Computed values

[DFT (r2SCAN)] aluminium arsenide (F-43m), in biaxial tension in (111), equal strains in the plane, free along its normal: lowest phonon frequency (over a small supercell's wavevectors without the translations, negative if imaginary, at 16% biaxial strain) = 2.65 THz